crystal & symmetry & method & volume [Å³/atom] \\
\hline
Hg$_3$SSe$_2$ & P3m1, no. 156 & MACE-MPA-0 (machine-learned potential) & 29.7 \\
ZnAl4As4S & R3m & PET-OMat-S (machine-learned potential) & 23.0 \\